P4N4Cl8 (P42/n): calculated and measured properties

### Formation energy
| source | value | notes |
|---|---|---|
| r2SCAN+rVV10 | -0.774 eV/atom | calculated |
| measured | -259.2 kcal/mol, or -0.7025 eV/atom | formation enthalpy, combustion calorimetry |

### Density
| source | value | notes |
|---|---|---|
| r2SCAN+rVV10 | 2.3 g/cm³ | calculated |
| measured | 2.18 g/cm³ | pycnometry |
| measured | 2.2 g/cm³ | X-ray lattice constants |